Simulation summary

As on N's site next to B on Ga's site in wurtzite GaN (space group P63mc) (charge +1, Cs symmetry) was studied in PBEsol at r²SCAN's lattice, where its average B–N bond length over 3 bonds to the defect B equals 1.583 Å.